DFT results

| Crystal | Space group | System | Functional | Result |
|---|---|---|---|---|
| LaPbPd | P-62m | - | r²SCAN | mass density 10.00 g/cm³; energy above the convex hull of competing phases -59 meV per atom; crystal binding energy relative to isolated atoms 4.48 eV/atom; N(EF) 0.31 per eV per atom |
| GeHfTe3 | Pnma | - | r2SCAN+rVV10 | mass density 6.65 g/cm³; crystal binding energy relative to isolated atoms 4.23 eV/atom |
| Na3Sr2SbO6 | Fddd | - | r²SCAN | mass density 4.45 g/cm³; energy above the convex hull of competing phases 11 meV per atom; crystal binding energy relative to isolated atoms 4.41 eV/atom |
| CO4Ti8 | P-4m2 | - | r2SCAN+rVV10 | mass density 5.13 g/cm³; energy above the convex hull of competing phases 106 meV per atom; crystal binding energy relative to isolated atoms 6.42 eV/atom; N(EF) 0.71 per eV per atom |
| GeIr2O6 | C2/m | - | r2SCAN+rVV10 | mass density 10.36 g/cm³; energy above the convex hull of competing phases 201 meV per atom; crystal binding energy relative to isolated atoms 5.13 eV/atom |
| BeCdSe2 | I-42d | - | r²SCAN | mass density 5.23 g/cm³; energy above the convex hull of competing phases 29 meV per atom; crystal binding energy relative to isolated atoms 3.30 eV/atom |
| Rb(O2)3 | C2/c | - | r²SCAN | mass density 2.82 g/cm³; energy above the convex hull of competing phases -16 meV per atom; crystal binding energy relative to isolated atoms 2.98 eV/atom |
| NiSn4Sr | Cmcm | - | r2SCAN+rVV10 | mass density 7.12 g/cm³; energy above the convex hull of competing phases 49 meV per atom; crystal binding energy relative to isolated atoms 3.80 eV/atom; N(EF) 0.47 per eV per atom |
| AsN9 | P21/c | - | r²SCAN | mass density 2.26 g/cm³; energy above the convex hull of competing phases 698 meV per atom; crystal binding energy relative to isolated atoms 3.91 eV/atom |
| BCu2InTe4 | I-4 | - | r²SCAN | mass density 6.13 g/cm³; energy above the convex hull of competing phases 109 meV per atom; crystal binding energy relative to isolated atoms 3.28 eV/atom |
| In5La3O12 | Ia-3d | - | r²SCAN | mass density 6.57 g/cm³; energy above the convex hull of competing phases 46 meV per atom; crystal binding energy relative to isolated atoms 5.41 eV/atom |
| CuV2O6 | P-1 | - | r2SCAN+U | mass density 3.96 g/cm³; energy above the convex hull of competing phases -3 meV per atom |
| NiSr4 | Cmcm | spin-paired calculation | r2SCAN+rVV10 | mass density 3.15 g/cm³; crystal binding energy relative to isolated atoms 2.49 eV/atom; N(EF) 0.954 per eV per atom |
| BeCdGe2Sb4 | I-4 | - | r²SCAN | mass density 5.51 g/cm³; energy above the convex hull of competing phases 49 meV per atom; crystal binding energy relative to isolated atoms 2.83 eV/atom |
| Ga7Ti8SbF48 | P-1 | - | r2SCAN+U | mass density 3.86 g/cm³; energy above the convex hull of competing phases 19 meV per atom |
| PrTe4Tl | P4/nbm | - | r²SCAN | mass density 6.71 g/cm³; energy above the convex hull of competing phases 3 meV per atom |
| AlAsSZn | Pmn21 | - | r²SCAN | mass density 3.91 g/cm³; energy above the convex hull of competing phases 0 meV per atom; crystal binding energy relative to isolated atoms 3.52 eV/atom |
| Ag2Mg4Sr | I4/mmm | - | r²SCAN | mass density 4.18 g/cm³; energy above the convex hull of competing phases 143 meV per atom; crystal binding energy relative to isolated atoms 2.11 eV/atom; N(EF) 0.42 per eV per atom |
| AlS | Pnnm | - | r²SCAN | mass density 2.11 g/cm³; energy above the convex hull of competing phases 63 meV per atom; crystal binding energy relative to isolated atoms 4.25 eV/atom |
| Cu5S4 | P63/mmc | - | r²SCAN | mass density 4.93 g/cm³; energy above the convex hull of competing phases 30 meV per atom; crystal binding energy relative to isolated atoms 3.73 eV/atom; N(EF) 0.74 per eV per atom |
| PrRbTe4 | P4/nbm | - | r2SCANh | mass density 5.42 g/cm³; energy above the convex hull of competing phases -10 meV per atom |
| LaN4Ta2 | Cmcm | - | r²SCAN | mass density 10.63 g/cm³; energy above the convex hull of competing phases 2 meV per atom; crystal binding energy relative to isolated atoms 7.02 eV/atom; N(EF) 0.18 per eV per atom |
| N2Ti5 | C2/c | - | r²SCAN | mass density 4.83 g/cm³; energy above the convex hull of competing phases 30 meV per atom; crystal binding energy relative to isolated atoms 5.93 eV/atom; N(EF) 0.52 per eV per atom |
| As2CaRu2 | I4/mmm | - | r²SCAN | mass density 7.19 g/cm³; crystal binding energy relative to isolated atoms 4.82 eV/atom; N(EF) 0.268 per eV per atom |